Calculated properties

the gas-phase oxidative addition Co(CH2CHCH2)(CO)2 + CH3OH → CoH(CH2CHCH2)(CH3O)(CO)2 was studied in ωB97M-V//ωB97X-D3(BJ) (remark: this method missed its lab check on transition metals' reaction enthalpies; a species has a lower, rearranged form; the path may end in a higher isomer of the product), where its ΔHr(T = 298 K) equals 55.3 kJ mol⁻¹, its Gibbs free energy of reaction at 100 °C and 1 bar equals 120.5 kJ mol⁻¹, its Gibbs free energy of reaction at 200 °C and 1 bar equals 138.2 kJ mol⁻¹, its Gibbs free energy of reaction at 300 °C and 1 bar equals 155.7 kJ mol⁻¹ and its Gibbs free energy of reaction at 400 °C and 1 bar equals 173.1 kJ mol⁻¹. A substitutional As impurity neighboring interstitial Cl in silicon (net spin 1 μB at charge +1 and 0 μB at charge 0, in a metastable form at charge +1) was studied in HSE06 (remark: it has rearranged away from the named sites; one charge is never the lowest (negative U)), where its mass-weighted displacement ΔQ between charge states +1 and 0 equals 3.01 amu^½ Å and its maximum displacement of any atom between the q = +1 and q = 0 geometries equals 0.30 angstrom. Within HSE06, an Al dopant on a Ti site neighboring interstitial H in tetragonal STO (I4/mcm) (charge +1, spin 1/2, about C1 symmetry, nucleus: O with 1 Al at 1.89 Å, 1 Ti at 2.17 Å and 2 Sr at 2.67 to 2.81 Å, with the most spin) (remark: some of the distortion may be the host's own) is found to have an a_iso(¹⁷O) of -47.1 MHz, an A_dip(¹⁷O) (A∥ = A_iso + 2A_dip) of -81.4 MHz, a nuclear quadrupole coupling constant of ¹⁷O of -9.09 MHz, a quadrupolar asymmetry parameter ηQ of 0.39, a net unpaired spin inside the atomic Voronoi polyhedron of 0.520 electrons and a Ns↑ − Ns↓ in the atom's PAW sphere of 0.010 electrons. Mg-doped polar orthorhombic HfO₂ (Pca2₁) with Mg on 6.25% of cation sites and charge-compensating vacancies on 3.12% of O sites ((001) film at -2% biaxial strain, one quasi-random Hf30Mg2O62 cell, uniform polarization reversal through the tetragonal structure) was studied in r²SCAN+rVV10 (remark: not checked against measurements; the tetragonal structure is distorted), where its energy barrier to polarisation reversal, ΔEb equals 47.9 meV per formula unit, its reaction energy of polarization switching, E_final − E_initial, without dopant rearrangement equals 8.5 meV per formula unit and its half of the polarisation reversal 2P_s along the c-axis equals 50.9 μC cm⁻². A Ga atom (bonded to 4 O at 1.81 to 1.87 Å) in amorphous multicomponent oxide with In, Ga and Zn cations in a mole ratio of 1:2:1 (defect-free, quenched sample 5) was studied in LAK on r²SCAN geometries (remark: such values missed their lab check; a learned potential made the glass), where its ⁷¹Ga quadrupole coupling C_Q (eQV_zz/h) equals 17.3 MHz. Within r²SCAN, interstitial S in rhombohedral perovskite LAO (in the lowest form on its migration path) (remark: rough, as the host's stress is far from linear; a rival form or path lies close; not checked against measurements) is found to have a lowest eigenvalue of the elastic dipole tensor in charge state +2, with the Fermi level at the VBM (positive for lattice expansion) of 20.8 eV, a middle of the three eigenvalues of the elastic dipole P, charge state q = +2, Fermi level pinned at the VBM, P > 0 for expansion of 22.2 eV and a most positive principal value of the elastic dipole tensor for charge state +2, Fermi level pinned at the VBM (positive for an expansive defect) of 39.3 eV. Within r²SCAN, an H atom (of a hydroxyl; nearest O at 0.988 and 1.83 Å; its O has In at 2.16 Å (which has 6 O), In at 2.23 Å (5 O), In at 2.51 Å (6 O)) at interstitial H (charge +1; as a hydroxyl; nearest metals Ga at 2.6 Å, In at 2.6 Å, In at 2.8 Å, In at 3.0 Å and In at 3.3 Å) in amorphous multicomponent oxide with In, Ga and Zn cations in a mole ratio of 4:1:1 (remark: such values missed their lab check, which had only other elements; a learned potential made the glass; the structure isn't a minimum in HSE06; includes a lasting rearrangement of the glass) is found to have a NQCC C_Q for ²H of 0.226 MHz and a ηQ of 0.07. Within r²SCAN molecular dynamics, a recoiling C atom in SiC (P63mc) (4H polytype, on one of the polytype's inequivalent sites, bonded to 4 Si, 192-atom cell at 0 K, kicked about 3° off [0001], 68° from pointing at a bonded neighbour, on a line that passes 0.2 Å from the Si atom 3.1 Å ahead, one trajectory after a recoil of 97.2 eV) is found to have an E_pot(t = 23.91 fs) − E_pot(perfect crystal) of 46.34 eV, an E_pot(t = 35.94 fs) − E_pot(perfect crystal) of 56.31 eV, an E_pot(t = 55.07 fs) − E_pot(perfect crystal) of 74.59 eV, an E_pot(t = 81.55 fs) − E_pot(perfect crystal) of 67.18 eV, an E_pot(t = 120.92 fs) − E_pot(perfect crystal) of 51.14 eV and an E_pot(t = 180.2 fs) − E_pot(perfect crystal) of 47.91 eV.